* SiY (space group Cmcm), no deviation from stoichiometry: r2SCAN + transition-state theory with r2SCAN vibrations (remark: this method missed its lab check on diffusion in compounds; a lower path may exist) local Arrhenius slope at 300 °C, as an activation energy, of the net-transport (not tracer) diffusivity of Y in the b direction 4.70 eV, log10 D_Y (cm²/s) at 100 °C, ∥ b, net transport, not tracer -63.0, log10 D_Y (cm²/s) at 300 °C, ∥ b, net transport, not tracer -40.8, log10 D_Y (cm²/s) at 400 °C, ∥ b, net transport, not tracer -34.6, D0,b(Y), net-transport diffusion coefficient, not tracer 4 cm²/s, ΔV* for Y diffusion ∥ b (net transport, not tracer) 1.51 atomic volumes
* Al₃Y (space group P6₃/mmc), Al excess of 0.2 at.%: r2SCAN + transition-state theory with r2SCAN vibrations (remark: this method missed its lab check on diffusion in compounds; a lower path may exist) activation energy for net-transport (non-tracer) diffusion of Y along the c axis at 300 °C 3.56 eV, log10 D_Y (cm²/s) at 100 °C, ∥ c, net transport, not tracer -50.1, log10 D_Y (cm²/s) at 300 °C, ∥ c, net transport, not tracer -33.4, log10 D_Y (cm²/s) at 400 °C, ∥ c, net transport, not tracer -28.7, c-axis diffusion prefactor D0 for net mass transport of Y (non-tracer) 0.009 cm²/s, c-axis diffusion activation volume of Y for net transport, not tracer diffusion 1.18 atomic volumes